DFT results

ScMnGe (Pnma) by GGA-PBEsol (remark: not the ground state) => magnetization M 0.67 μB per atom